First-principles data

r2SCAN meta-GGA gives LiBO₂ (space group P4₁2₁2, No. 92) a density of 2.85 g/cm^3 and a formation energy with respect to competing phases of 18 meV/atom. Experiment gives LiBO2 (phase not stated) a density of 2.18 g/cm³ (298 K, monoclinic).
r2SCAN+rVV10 gives Tl2Hg3Se4 (space group C222) a density of 8.72 g/cm^3, a formation energy with respect to competing phases of 124 meV/atom and a cohesive energy of 2.18 eV/atom.
DFT (PBE) predicts that YOs₂Si₂ (space group I4/mmm, No. 139) has a density of 10.35 g/cm^3, a formation energy with respect to competing phases of -77 meV/atom, a cohesive energy of 6.74 eV/atom and a N(EF) of 0.56 per eV per atom.
r2SCAN meta-GGA predicts that LiSrVO₄ (space group Pna2₁, No. 33) has a density of 3.65 g/cm^3, a formation energy with respect to competing phases of 20 meV/atom and a cohesive energy of 5.66 eV/atom.
r2SCAN meta-GGA gives Y2B3C2 (space group Cmmm) a density of 4.59 g/cm^3, a formation energy with respect to competing phases of 3 meV/atom, a cohesive energy of 6.61 eV/atom and a N(EF) of 0.29 per eV per atom.
DFT (PBE) predicts that Rh3Al4 (space group P4/mmm) has a density of 6.61 g/cm^3, a formation energy with respect to competing phases of 55 meV/atom, a cohesive energy of 5.32 eV/atom and a N(EF) of 0.38 per eV per atom.
r2SCAN meta-GGA gives Cs₂CaH₄ (space group I4/mmm, No. 139) a density of 3.15 g/cm^3, a formation energy with respect to competing phases of -10 meV/atom and a cohesive energy of 2.28 eV/atom.
r2SCAN+D4 gives BAsO₃ (space group R3c, No. 161) a density of 3.38 g/cm^3 and a formation energy with respect to competing phases of 74 meV/atom.